First-principles data

Task: estimate the r2SCAN+rVV10 result for K2U2TiSe6 (C2/m).
Answer: nearest neighbours (Ti–Se) 2.69 Å, nearest neighbours (U–Se) 2.86 Å and nearest neighbours (K–Se) 3.26 Å

Task: estimate the r2SCAN+rVV10 result for RbTlAgCl3 (P21/m).
Answer: mean Bader charge (Rb) 0.86 e, mean Bader charge (Tl) 0.73 e, mean Bader charge (Ag) 0.52 e and mean Bader charge (Cl) -0.70 e

Q: What does r²SCAN give for YMgRh4Al2 (P4/mmm)?
A: The formation energy is -0.9 eV/atom.

Q: What does r²SCAN give for SrTl2 (P6_3/mmc)?
A: The formation energy is -0.4 eV/atom.

Task: estimate the r2SCAN shifted to the HSE06 gap result for Rb2NaReO4 (I-4).
Answer: refractive index at 589 nm (across c) 1.93 and refractive index at 589 nm (along c) 1.85

Task: estimate the r²SCAN result for Ag3Al (I4/mmm).
Answer: unscreened plasma energy of free electrons 8.75 eV, least unscreened plasma energy over polarisations 8.50 eV, plasmonic quality −ε1/ε2 at 633 nm 1.6, sunlight absorbed by an opaque piece 19 %, daylight through a 10 nm film 38 % and width of hyperbolic range 0.00 eV

Task: estimate the r²SCAN result for SrSc2Ir9 (R-3m).
Answer: states at the Fermi level 1.05 per eV per atom

Task: estimate the r²SCAN result for TlAgHgF6 (P4_2nm).
Answer: interband ε2 (0.5 eV) 0.72, interband ε2 (0.75 eV) 0.66, interband ε2 (1 eV) 0.62, interband ε2 (1.25 eV) 0.61, interband ε2 (1.5 eV) 0.63 and interband ε2 (2 eV) 0.92